First-principles data

BPSG (Si28B6P4O75 model, Si:B:P = 14:3:2), one NO molecule by r2SCAN+rVV10 (remark: not checked against measurements; the glass is a bond-switching model; the search can miss sites where the gas takes an electron or reacts) -> solution energy at the lowest site (from the free gas, negative if bound, median over 5 cells) -0.36 eV, solution energy at the lowest site with zero-point energy (from the free gas, negative if bound, median over 5 cells) -0.34 eV
amorphous SiCN:H dielectric whose H atomic fraction is 21% (represented by Si46N32C26H28), one HCl molecule by PBE0-D3(BJ) on r2SCAN+rVV10 geometries (remark: not checked against measurements; the glass is a bond-switching model; for the intact gas, which may also react with the glass; in some cells counted from a lower form of the glass) -> solution energy at the lowest site (from the free gas, negative if bound, median over 5 cells) -0.59 eV